Calculated properties

one-shot HSE06 on r2SCAN+rVV10 orbitals and geometries gives a free-standing (110) film of 8 cation layers cut from polar orthorhombic (Pca21) Hf0.5Zr0.5O2 (polar axis c, Hf and Zr in alternate planes, at +3% biaxial strain, bare) (remark: not checked against measurements; the k-mesh can miss a band edge) an ionisation energy (mean of both faces) of 6.87 eV, an electron affinity (mean of both faces) of 1.48 eV and a computed band gap (counting any surface states) of 5.38 eV.